First-principles data

Formula & Symmetry & System & Method & Remark & N(E) within ~0.4 eV of E$_{F}$ [states/eV per atom] \\
\hline
Ca$_{2}$Ir$_{4}$ZnSi$_{3}$ & P$\bar{4}$m2, no. 115 & - & r2SCAN-L & - & 0.353 \\
Pd$_{2}$Ga & P$\bar{1}$, no. 2 & - & optPBE-vdW & - & 0.312 \\
Ge2Si5C5Sn2 & R3m & Al substituting for Ge (site 2 of 2), 1 in 6 & DFT (PBEsol) & doubtful: it relaxed to a cell whose proportions differ from the given one's by over 8% & 0.165 \\
Ta$_{2}$NiAl$_{3}$ & R$\bar{3}$m, no. 166 & Si substitutional on Al (Si$_{\mathrm{Al}}$), on 1 of 12 sublattice sites & r2SCAN meta-GGA & - & 0.449 \\